Computed values

| Formula | Symmetry | Functional | Result | expt. |
|---|---|---|---|---|
| TbPd2Ge | Pnma | DFT-PBE | shear modulus 42 GPa; Young's modulus 113 GPa | - |
| CuVBr4 | P2/c | r2SCAN+U+rVV10 | magnetic moment 0.33 μB per atom | - |
| UPS | P4/nmm | DFT-PBE | formation energy -1.18 eV per atom | - |
| GdMg7 | R-3m | DFT-PBE | volume 24.2 Å³ per atom | - |
| Sr2MgTeO6 | C2/m | DFT (r2SCAN) | density 5.65 g/cm³; energy above competing phases -64 meV/atom; cohesive energy 5.01 eV/atom | - |
| MgCo6Ge6 | P6/mmm | DFT-PBE | magnetic moment 0.00 μB per atom | - |
| NaTi2O4 | I-4m2 | DFT (r2SCAN) | density 3.96 g/cm³; energy above competing phases 178 meV/atom; cohesive energy 5.97 eV/atom; states at Fermi level 0.22 per eV per atom | - |
| Ba5Te3F4 | P4/mmm | DFT (r2SCAN) | calculated least direct gap 2.04 eV | - |
| LiBiPoBr2 | R3m | optB86b-vdW | magnetic moment 0.00 μB per atom | - |
| TlNb2O4N | P2_1/m | r2SCAN+rVV10 | volume 15.6 Å³ per atom | - |
| KMnFeAs2 | Cccm | DFT (r2SCAN) | density 4.37 g/cm³; energy above competing phases -37 meV/atom; cohesive energy 3.43 eV/atom | - |
| TaS2 | P-3m1 | DFT-PBE | formation energy -1.04 eV per atom | TaS2 (phase not stated): formation enthalpy = -354 kJ/mol (298.15 K) |
| δ′-NbN | P63/mmc | r2SCAN, quasi-harmonic to first order | mean linear thermal expansion at 300 K by r2SCAN 4.9 10⁻⁶/K; mean linear thermal expansion from 300 to 1000 K by r2SCAN 6.1 10⁻⁶/K; mean Grüneisen parameter at 300 K by r2SCAN 1.66; thermal pressure coefficient at 300 K by r2SCAN 4.78 MPa/K | NbN (cubic, Fm-3m): linear thermal expansion coefficient = 10.1 10⁻⁶/K (293 to 1273 K) |
| Rb2PdCr9S16 | P1 | DFT (r2SCAN) | volume 19.0 Å³ per atom | - |
| CsFeCr2O8 | C2/m | r2SCAN+U | formation energy -1.82 eV per atom | - |
| Fe2HfBr10 | P-1 | r2SCAN+rVV10 | calculated least direct gap 1.08 eV | - |